DFT results

Q: What does r2SCAN+rVV10 give for monoclinic (P21/c) Hf0.25Zr0.75O2 with Ti on 3.12% of the cation sites (stress-free, one quasi-random Zr24Hf7TiO64 cell)?
A: The effective coordination number of O is 3.4 and the mean bond length of O is 2.134 Å.

Q: What does r2SCAN+rVV10 give for Pca2₁ Hf₀.₅Zr₀.₅O₂ with 18.8% Pr on cation sites, compensated by vacancies on 4.69% of O sites (stress-free, one quasi-random Hf13Zr13Pr6O61 cell) (remark: the polar phase is strongly distorted)?
A: The effective coordination number of O is 3.3 and the mean bond length of O is 2.160 Å.

Task: estimate the r2SCAN+rVV10 result for non-polar orthorhombic (Pbcn) HfO2 with Sr on 6.25% of the cation sites and W on 6.25% of the cation sites (stress-free, one quasi-random Hf28Sr2W2O64 cell).
Answer: effective coordination number of O 2.7 and mean bond length of O 2.066 Å

Q: What does r2SCAN+rVV10 give for Pca2₁ Hf₀.₅Zr₀.₅O₂ with 12.5% Ga on cation sites, compensated by vacancies on 3.12% of O sites (clamped to the polar phase's (111) plane at -2% biaxial strain, in its own lowest orientation, one quasi-random Hf14Zr14Ga4O62 cell) (remark: the best-oriented polar phase is strongly distorted)?
A: The effective coordination number of O is 3.2 and the mean bond length of O is 2.092 Å.

Q: What does r2SCAN+rVV10 give for Ca-substituted Zn₀.₆₇Mg₀.₃₃O in the rocksalt structure (Ca cation-site fraction 4.17%) (stress-free, one quasi-random Zn30Mg16Ca2O48 cell)?
A: The effective coordination number of O is 5.9 and the mean bond length of O is 2.126 Å.